First-principles data

| Formula | Symmetry | Case | Method | Remark | Result |
|---|---|---|---|---|---|
| cubic TiVRhGa (110) | F-43m, No. 216 | 4.3 Å film | r2SCAN+D3(BJ)-ATM | - | electronic density of states near the Fermi level (within about 0.2 eV) 0.604 states/eV per atom; spin polarisation near the Fermi level 49.03 %; maximum local spin moment 2.370 μB |
| tetragonal MnPt2Al (110) | P4/mmm, No. 123 | 8.0 Å film | HSE06 | not the ground state; doubtful | electronic density of states near the Fermi level (within about 0.2 eV) 0.346 states/eV per atom |
| MgTiZn2 | - | (110)-oriented film, about 9 Å thick, with Al for the outermost Mg | HSE06 | - | electronic density of states near the Fermi level (within about 0.2 eV) 0.406 states/eV per atom |
| rhombohedral Sr3Ni3Ga4 (11-20) | R3m, No. 160 | 15.4 Å film | PBEsol | - | electronic density of states near the Fermi level (within about 0.2 eV) 0.629 states/eV per atom |
| tetragonal CaRuB | P4/nmm, No. 129 | - | r²SCAN | - | electronic density of states near the Fermi level (within about 0.2 eV) 0.520 states/eV per atom |
| tetragonal Y2Pd2In (100) | P4/mbm, No. 127 | 3.8 Å film | optB86b-vdW | - | electronic density of states near the Fermi level (within about 0.2 eV) 0.737 states/eV per atom |
| NbRuNiAl | F-43m | (110) surface, 10.7 Å film | SG4 | - | electronic density of states near the Fermi level (within about 0.2 eV) 0.887 states/eV per atom |
| hexagonal Cu3Sn2Bi (10-10) | P63/mmc, No. 194 | 10.9 Å film | r²SCAN | doubtful | electronic density of states near the Fermi level (within about 0.2 eV) 0.354 states/eV per atom |
| tetragonal WMoAl2 (110) | P4mm, No. 99 | 6.8 Å film | LDA | - | electronic density of states near the Fermi level (within about 0.2 eV) 0.715 states/eV per atom |
| orthorhombic CaPtZn3 | Cmcm, No. 63 | - | r2SCAN+SOC | - | electronic density of states near the Fermi level (within about 0.2 eV) 0.346 states/eV per atom |
| Hf5In | P-62m | (10-10) surface, 4.7 Å film | BEEF-vdW | - | electronic density of states near the Fermi level (within about 0.2 eV) 1.830 states/eV per atom |
| rhombohedral Au7Ag6 (10-11) | R-3m, No. 166 | 4.6 Å film | vdW-DF-C09 | doubtful: the k-mesh, or the interpolation on it, may be too coarse | electronic density of states near the Fermi level (within about 0.2 eV) 0.249 states/eV per atom |
| tetragonal SrPdZnGe2 (100) | I-4m2, No. 119 | 6.4 Å film | HSE06 | doubtful | electronic density of states near the Fermi level (within about 0.2 eV) 0.337 states/eV per atom |
| tetragonal PtGaAl4 (110) | I41/amd, No. 141 | 6.3 Å film | PBEsol | - | electronic density of states near the Fermi level (within about 0.2 eV) 0.459 states/eV per atom |
| hexagonal Ti4In3 (10-11) | P63/m, No. 176 | 7.8 Å film | LDA | - | electronic density of states near the Fermi level (within about 0.2 eV) 1.272 states/eV per atom |
| cubic IrIn2 (110) | Fm-3m, No. 225 | 8.9 Å film | PBEsol | doubtful | electronic density of states near the Fermi level (within about 0.2 eV) 0.469 states/eV per atom |